Calculated properties

RaEu2NiO5 (space group No. 71) by r2SCAN+U → volume per atom 14.5 Å3/atom
BaCdNiF6 (space group P-31c) by r2SCAN+U → volume per atom 16.6 Å3/atom
Hf5MoRu4 (space group No. 123) by r²SCAN → volume per atom 17.1 Å3/atom
Nb5Mo4Fe (space group No. 123) by r²SCAN → volume per atom 16.3 Å3/atom
Ni2RuRh (space group No. 119) by r²SCAN → volume per atom 12.1 Å3/atom
RbSrInBr6 (space group No. 163) by r2SCAN+rVV10 → volume per atom 37.6 Å3/atom
Rb2PuF5 (space group Pnma) by r2SCAN+U → volume per atom 18.8 Å3/atom
NbFeNi4 (space group No. 216) by r²SCAN → volume per atom 11.9 Å3/atom
ScCoSn (space group No. 63) by r²SCAN → volume per atom 17.9 Å3/atom
SrCdCoF6 (space group No. 163) by r2SCAN+U → volume per atom 15.4 Å3/atom
FeRuPt14 (space group No. 38) by r²SCAN → volume per atom 15.1 Å3/atom
Na2Mg(SeO4)2·2H2O (space group No. 2) by r²SCAN → volume per atom 10.8 Å3/atom
Tl3Cd2VF9 (space group P-3m1) by r2SCAN+U → volume per atom 16.3 Å3/atom
ZnIn2Sn (space group No. 123) by r²SCAN → volume per atom 23.8 Å3/atom
Ti5FeIr4 (space group P4/mmm) by r²SCAN → volume per atom 14.5 Å3/atom
FeInZrS3 (space group Cmcm) by r²SCAN → volume per atom 21.4 Å3/atom